Simulation summary

Crystal; Space group; Case; Method; Remark; Result
V2AlC; P63/mmc; Mg migration by the vacancy mechanism, on Al's site, paired with a vacancy of Al; PBEsol on r2SCAN geometries; not checked against measurements; solute-vacancy binding energy (positive if they attract) -0.04 eV
fully OH-capped 4H-SiC(0001) surface, one OH per topmost Si; -; ordered monolayer of the silanetriol C2H8O3Si (O-H* + R-Si(OH)3 → O-Si(OH)2R* + H2O, R = ethyl), 4.07 molecules per nm², 1 per cell; optB88-vdW on rev-vdW-DF2 geometries; "not checked against measurements; on the hexagonally stacked one of this polytype's two terraces; the silanes aren't cross-linked"; reaction energy per molecule (from the uncoated surface and the gas, negative if favourable) -0.66 eV
gas-phase reaction GeCl4 + CH3SH → GeCl3SCH3 + HCl; -; -; ωB97X-D3(BJ); -; "reaction entropy at 298 K and 1 bar -3.5 J/(mol K); zero-point contribution to the reaction enthalpy -3.4 kJ/mol"
zinc-blende GaSb; F-43m; vacancy of Ga, in its lowest form at each charge; HSE06 hybrid DFT; not checked against measurements; "relaxation volume (charge -2, Fermi level at the valence band top) -22.2 Å³; relaxation volume (charge -2, Fermi level at the conduction band bottom) -71.2 Å³; slope of the formation energy with tensile biaxial strain in the (001) plane (charge -2, Fermi level at the valence band top) 86 meV/%; slope of the formation energy with tensile strain under uniaxial stress along [110] (charge -2, Fermi level at the valence band top, minimum over orientations) 19 meV/%; slope of the formation energy with tensile strain under uniaxial stress along [110] (charge -2, Fermi level at the valence band top, maximum over orientations) 64 meV/%"
Fd-3m Ge_(1−x)Be_x with x = 1.56% (6.8×10²⁰ substitutional Be atoms per cm³); -; periodic array of neutral dopants, at the undoped r2SCAN lattice, no spin-orbit coupling, conduction band edge taken at L; r2SCAN meta-GGA; not checked against measurements; "band velocity relative to the undoped band's (corrected for the array's band folding, at the Fermi surface) 0.99; spectral weight kept by the unfolded band (at the Fermi surface) 93 %; share of the band on Be (at the Fermi surface) 2.4 %; share of the band on the replaced atom before doping (at the Fermi surface) 1.6 %"
gas-phase reaction of Sn(N(CH3)2)4 with Si2H6 to form Sn(N(CH3)2)3(SiH3) and SiH3N(CH3)2; -; -; ωB97X-D3(BJ); -; "Sn-N distance (reacting bond in the first reactant) 2.01 Å; Sn-N Mayer bond order (reacting bond in the first reactant) 0.87; Hirshfeld charge on the Sn in the first reactant 0.66 e; Si-Si distance (reacting bond in the second reactant) 2.33 Å; Si-Si Mayer bond order (reacting bond in the second reactant) 0.95; Hirshfeld charge on the Si at the reaction site in the second reactant 0.2 e"
baddeleyite-type hafnium oxide; -; defect pair of an Y-for-Hf substitution and a Sn-for-Hf substitution, charge 0, spin 1/2, about C1 symmetry, nucleus: Hf with 7 O at 2.00 to 2.32 Å, 2.16 Å from the atom with the most spin; HSE06 hybrid DFT; -; "net spin on the atom (in its Voronoi cell) -0.015 electrons; net s spin on the atom (in its PAW sphere) -0.001 electrons; net p spin on the atom (in its PAW sphere) -0.001 electrons; net d spin on the atom (in its PAW sphere) -0.015 electrons"
alpha-Al2O3; R-3c; C on O's site next to Ge on Al's site, charge +1, spin 1, about C1 symmetry, nucleus: O with 4 Al at 1.86 to 2.04 Å, 2.57 Å from the atom with the most spin; PBEsol on HSE06 geometries; -; "isotropic ¹⁷O hyperfine coupling a -14.5 MHz; axial ¹⁷O hyperfine coupling b (A∥ = a + 2b) -6.61 MHz; quadrupole coupling eQVzz/h of ¹⁷O 2.53 MHz; net spin on the atom (in its Voronoi cell) 0.082 electrons"